DFT results

- (110) fcc Co surface, film thickness 3.7 Å: PBEsol N(E) within ~0.2 eV of EF 1.529 states/eV per atom, spin polarization near the Fermi level -80.18 %, maximum local spin moment 1.863 μB
- CaTe2 [Pa-3]: GLLB-SC harmonic mean of the directional hole effective masses 1.337 m₀